Computed values

Crystal; Case; Method; Remark; Minimum Cl–In bond distance to the substrate [Å]; Cl-In bond length to surface (max) [Å]; z − z(top heavy atom of the adsorbate-free surface) [Å]
clean In2O3(111) (bixbyite, space group Ia-3); Cl atom (bonded to 3 In of the surface) of the adsorbed product of the step MoO2Cl2 → MoO2Cl* + Cl*, 0.56 nm⁻² coverage; r2SCAN+rVV10; the product may have lower forms; 2.59; 2.80; 0.6